First-principles data

| crystal | space group | theory | bulk modulus B [GPa] |
|---|---|---|---|
| HfSiP2 | Pm | PET-OMAD-S (machine-learned potential) | 124 |
| AlLa | Pm-3m | PBEsol | 55 |
| PdBaSi2 | R-3m | PBEsol | 78 |
| Al2GaP2Sb | I-4m2 | PBEsol | 73 |
| VMoTa2S8 | Pmm2 | rVV10 | 53 |
| PbGe4SiN8 | R3m | PET-OMat-S (machine-learned potential) | 187 |
| Al2CaS4 | R-3m | vdW-DF3-opt2 | 41 |
| SrCaCd | P4/nmm | PBEsol | 23 |
| Cu2AuSbSe4 | I-42m | PET-OMat-S (machine-learned potential) | 59 |
| Mn3Ir3CrV | P-6m2 | MACE-MPA-0 (machine-learned potential) | 186 |
| CuPt-type GaAs0.5Sb0.5 | - | PBEsol | 58 |
| Ca4TeSIBr | P2/m | PET-OMat-S (machine-learned potential) | 28 |
| GaCsTe2 | P-1 | r²SCAN | 11 |
| Pd3VTi4 | P4/mmm | PBEsol | 167 |
| HgCa2Si | Fm-3m | HSE06 | 43 |
| TaNbCSe2 | P3m1 | HSE06+D3(BJ) | 98 |
| CdNi6Ta | P4/mmm | MACE-MPA-0 (machine-learned potential) | 178 |
| Mg4NbO5 | I4/m | PET-OMat-S (machine-learned potential) | 142 |
| Al8PtNi3 | Pm-3m | HSE06 | 125 |
| Zn2SnHgTe4 | C2/m | PET-MAD-S 1.6 (machine-learned potential) | 47 |
| TiW2Nb2Ta | Cmmm | PET-OMAD-S (machine-learned potential) | 175 |
| VTaCSe2 | P3m1 | HSE06+D3(BJ) | 99 |
| ZnCd2SeTe2 | Cm | Stillinger-Weber (force field) | 51 |
| Li2TiSe3 | Imm2 | PBEsol | 29 |